{"compound": "amorphous InGaZnO4 (cooled at 3 K/ps)", "system": "Ga atom (bonded to 4 O; 3.67 Å from the defect) at an O vacancy (charge +2; the missing O was bonded to 2 In, 1 Ga and 1 Zn; nearest metals In at 2.0 Å, Zn at 2.1 Å, Ga at 2.3 Å, In at 2.8 Å and In at 2.8 Å)", "method": "r2SCAN", "remark": "such values missed their lab check; a learned potential made the glass; includes a lasting rearrangement of the glass", "quadrupole coupling C_Q of ⁷¹Ga [MHz]": -19.0, "field-gradient asymmetry η": 0.34}